DFT results

Sc₃Co₂Pd₄Sn₃ (I4/mmm, no. 139) | r2SCAN | ΔHf -0.72 eV per atom